First-principles data

When Hf on Zr's site next to Si on Zr's site in monoclinic ZrO2 (space group P21/c) (charge -1, C1 symmetry) is calculated with HSE06 at r2SCAN's lattice, the mean distance from Si to 3 O neighbours (for the defect's Si) is 1.668 Å.